Simulation summary

[r2SCANh] GdMnO3 in Pnma: θD = 481 K [measured: Debye temperature 474 K (orthorhombic, 300 K)]